We ran RPBE on the interstitial N atom diffusing along the (101) twin boundary of MnP-prototype NiSi (remark: not checked against measurements; some host atoms leave their sites in the lowest form) and found that its segregation energy from the same defect in bulk NiSi (negative if bound) is -1.48 eV.